Computed values

pristine amorphous Al2O3 surface, reaction Al(hfac)3* + 3 H* (on O) → Al vacancy holding 3 H + Al(hfac)3(g) at a top Al atom (originally bonded to 3 O), 1.11 nm^2 surface supercell | RPBE//r²SCAN+rVV10 (remark: not checked against measurements; a state may be metastable; crowded by its periodic images; one patch of a glass that a learned potential made) | desorption energy of the etch product: -0.78 eV
fluorinated (-111)-oriented slab of monoclinic HfO2 with 18.3 × 10¹⁴ fluorine atoms per cm², reaction Hf(CH3)* + 3 F* → Hf vacancy + HfF3(CH3)(g) at a top Hf atom (originally bonded to already come out onto the surface, 6.3 Å from its site, and has 6 F), reconstructed surface, 1.31 nm² cell | HSE06-D3(BJ)//r²SCAN+rVV10 (remark: not checked against measurements; the surface has many rebuilt forms, and lower ones may exist; the surface is metastable, as it has a lower form) | desorption energy of the etch product: 2.54 eV